| Crystal | System | Method | Energy of substitution [eV] |
|---|---|---|---|
| δ′-Ti2N | La replacing Ti, 1 in every 20 substituted | GGA-PBEsol | 3.4 |